According to DFT (r2SCAN), the (010) surface of La4N2S3 (space group Pnnm) (ending in S over La, from the bulk band edges) has an electron affinity (EA) of 3.15 eV.